Computed values

formula	symmetry	method	isotropic shear modulus μ (Hill approximation) [GPa]	Young's modulus E in the Hill approximation [GPa]	elastic constant C11 [GPa]	elastic constant C12 [GPa]	elastic constant C13 [GPa]	elastic constant C33 [GPa]
YIrAl4Si2	P4/mmm, #123	PET-OMAD-S (machine-learned potential)	46.58	121.8	163.1	73.32	77.71	162.4